Task: estimate the PBEsol result for Mg4RhNi [I422].
Answer: C44 33.21 GPa, polarization-averaged intraband plasma energy 5.561 eV, in-plane Drude plasma frequency 5.999 eV, Drude ħω_p (c-axis component) 4.560 eV, direction-averaged resistivity scaling figure of merit (ρ0λ) 11.87 10⁻¹⁶ Ω m² and (ρλ)_ab 10.29 10⁻¹⁶ Ω m²

Q: What does AM05 give for LaAsO₃ [#160] (remark: doubtful)?
A: The directional harmonic mean hole mass ⟨1/mh*⟩⁻¹ is 3.594 m0.